| Compound | System | Method | Remark | C_Q (e²qQ/h) of ⁶⁷Zn [MHz] | Electric-field-gradient (EFG) asymmetry η |
|---|---|---|---|---|---|
| amorphous InGaZnO4 (cooled at 3 K/ps) | Zn atom (bonded to 4 O; 3.31 Å from the defect) at an O vacancy holding one H (charge -1; as H on metal; the missing O was bonded to 1 In, 1 Ga and 2 Zn; nearest metals Zn at 1.6 Å, Zn at 1.9 Å, Ga at 2.2 Å, In at 2.6 Å and Ga at 3.0 Å) | r²SCAN | such values missed their lab check; a learned potential made the glass; metals trap two of the electrons, and in HSE06 such forms are almost never as stable as charge +1; the sign means little, as η is near 1 | 25.1 | 0.91 |